Calculated properties

1. CsPbPdCl6 (C2): r2SCAN+rVV10 magnetic polarization J 0.040 T
2. KCe<sub>2</sub>Br<sub>6</sub> (#12): r2SCAN+U magnetic polarization J 0.096 T
3. Y<sub>5</sub>Si<sub>2</sub>Te (#140): r²SCAN magnetic polarization J 0.16 T, spin polarisation at the Fermi level 49 %
4. ScZr<sub>5</sub>Au<sub>6</sub> (#8): r²SCAN magnetic polarization J 0.060 T, spin polarisation at the Fermi level 10 %
5. CrIr5P (P4/mmm): r²SCAN magnetic polarization J 0.15 T, spin polarisation at the Fermi level 31 %
6. RbMn(PO<sub>4</sub>)<sub>2</sub> (#2): r2SCAN+U magnetic polarization J 0.14 T
7. CuMgPu<sub>2</sub>O<sub>8</sub> (#65): r²SCAN magnetic polarization J 0.24 T
8. Fe<sub>3</sub>NiRh<sub>4</sub> (#47): r²SCAN magnetic polarization J 1.67 T, spin polarisation at the Fermi level -73 %